Simulation summary

| crystal | case | functional | remark | Ga 1s XPS binding energy shift (initial-state approximation) referenced to the mean of all Ga sites in the defect-free film [eV] | change in the atom's initial-state Ga 1s binding energy on introducing the defect [eV] |
|---|---|---|---|---|---|
| a-Ga-Zn-O (cation ratio Ga:Zn = 5:1) | Ga atom (bonded to 5 O; 3.65 Å from the defect) at an O vacancy holding one H (charge +1; as H on metal; the missing O was bonded to 3 Ga; nearest metals Ga at 1.9 Å, Ga at 2.0 Å, Ga at 2.1 Å, Ga at 3.0 Å and Ga at 3.5 Å) | r²SCAN | not checked against measurements; a learned potential made the glass; without the cell's charged background, about 0.2 eV higher per unit of positive charge; with the core hole its sign may differ | -0.55 | -0.42 |
| amorphous Ga-Zn oxide (Ga:Zn = 1:1) | Ga atom (bonded to 4 O; 3.41 Å from the defect) at interstitial H (charge -1; as H on metal; nearest metals Ga at 1.6 Å, Ga at 2.5 Å, Zn at 2.7 Å, Ga at 2.8 Å and Zn at 3.0 Å) | r²SCAN | not checked against measurements; a learned potential made the glass; usually not the lowest form at this charge; includes a lasting rearrangement of the glass; without the cell's charged background, about 0.2 eV higher per unit of positive charge; with the core hole its sign may differ | -0.47 | -0.43 |
| a-In-Ga-O (cation ratio In:Ga = 1:2) | Ga atom (bonded to 5 O; 3.80 Å from the defect) at interstitial H (charge +1; as a hydroxyl; nearest metals Ga at 2.5 Å, In at 2.9 Å, In at 2.9 Å, Ga at 3.0 Å and Ga at 3.2 Å) | r²SCAN | not checked against measurements; a learned potential made the glass; the structure isn't a minimum in HSE06; without the cell's charged background, about 0.2 eV higher per unit of positive charge; with the core hole its sign may differ | -0.38 | -0.07 |
| amorphous In-Ga-Zn-O (In:Ga:Zn = 1:2:1) | Ga atom (bonded to 4 O; 3.40 Å from the defect) at an O vacancy holding one H (charge -1; as H on metal; the missing O was bonded to 1 In, 1 Ga and 1 Zn; nearest metals Zn at 1.7 Å, Ga at 1.9 Å, In at 2.6 Å, Ga at 3.0 Å and Ga at 3.4 Å) | r²SCAN | not checked against measurements; a learned potential made the glass; it may ionize in a larger cell; metals trap two of the electrons, and in HSE06 such forms are almost never as stable as charge +1; without the cell's charged background, about 0.2 eV higher per unit of positive charge; with the core hole its sign may differ | -0.19 | -0.19 |
| a-In-Ga-O (cation ratio In:Ga = 1:5) | Ga atom (bonded to 4 O; 2.66 Å from the defect) at an O vacancy holding two H (charge 0; as two H on metals; the missing O was bonded to 3 Ga; nearest metals Ga at 1.9 Å, Ga at 1.9 Å, Ga at 2.1 Å, Ga at 3.1 Å and Ga at 3.6 Å) | r²SCAN | not checked against measurements; a learned potential made the glass; with the core hole its sign may differ | 0.43 | 0.08 |
| amorphous form of Ga2O3 | Ga atom (bonded to 4 O; to 5 O without the defect; 2.28 Å from the defect) at an O vacancy (charge +2; the missing O was bonded to 3 Ga; nearest metals Ga at 2.3 Å, Ga at 2.3 Å, Ga at 2.5 Å, Ga at 3.1 Å and Ga at 3.1 Å) | r²SCAN | not checked against measurements; a learned potential made the glass; without the cell's charged background, about 0.2 eV higher per unit of positive charge; with the core hole its sign may differ | 0.32 | 0.75 |
| amorphous Ga-Zn oxide (Ga:Zn = 2:1) | Ga atom (neighbours O at 1.81, 1.83, 1.89 and 1.92 Å; nearest metal Ga at 2.72 Å; 3.09 Å from the defect) at interstitial H (charge +1; as a hydroxyl; nearest metals Zn at 2.3 Å, Ga at 2.4 Å, Zn at 2.8 Å, Ga at 3.0 Å and Ga at 3.1 Å) | r²SCAN | not checked against measurements; a learned potential made the glass; without the cell's charged background, about 0.2 eV higher per unit of positive charge; with the core hole its sign may differ | 0.73 | 0.52 |